DFT results

NASICON-type TlTi2(PO4)3; r²SCAN; nearest-neighbour bond length d(P–O): 1.53 Å; nearest-neighbour bond length d(Ti–O): 1.94 Å; nearest-neighbour bond length d(Tl–O): 2.86 Å
Ca3YPt8 (R3m); r²SCAN; Pt–Pt nearest-neighbor distance: 2.69 Å; nearest-neighbour bond length d(Ca–Pt): 3.13 Å; nearest-neighbour bond length d(Y–Pt): 3.14 Å
C14H14Cl2N2OZn (P-1); r2SCAN+rVV10; nearest-neighbour bond length d(H–C): 1.08 Å; nearest-neighbour bond length d(N–C): 1.29 Å; nearest-neighbour bond length d(C–O): 1.33 Å; C–C nearest-neighbor distance: 1.38 Å; nearest-neighbour bond length d(N–Zn): 2.03 Å; nearest-neighbour bond length d(Zn–Cl): 2.20 Å
Y2PtAgAl4 (Amm2); r²SCAN; nearest-neighbour bond length d(Pt–Al): 2.59 Å; Al–Al nearest-neighbor distance: 2.62 Å; nearest-neighbour bond length d(Ag–Al): 2.64 Å; nearest-neighbour bond length d(Y–Pt): 2.91 Å; nearest-neighbour bond length d(Y–Ag): 2.93 Å
SrRhGa3 (P63/mmc); r²SCAN; nearest-neighbour bond length d(Rh–Ga): 2.51 Å; nearest-neighbour bond length d(Sr–Ga): 3.19 Å
CaCuAs2 (Cmcm); r²SCAN; nearest-neighbour bond length d(Cu–As): 2.38 Å; nearest-neighbour bond length d(Ca–As): 3.08 Å
Co2Si3P (P-4m2); r²SCAN; nearest-neighbour bond length d(Co–P): 2.27 Å; nearest-neighbour bond length d(Co–Si): 2.27 Å
Sc2FeCo2 (Immm); r²SCAN; Co–Co nearest-neighbor distance: 2.29 Å; nearest-neighbour bond length d(Fe–Co): 2.38 Å; nearest-neighbour bond length d(Sc–Co): 2.72 Å